[r²SCAN] tetragonal Zn2Mg3Se5 (space group I-4m2, #119), +1% [110] uniaxial strain: volume per atom = 24.9 Å³ per atom
[PET-MAD-S 1.6 (machine-learned potential)] monoclinic Zr2HfCa3Sb6 (space group Cm, #8): volume per atom = 28.5 Å³ per atom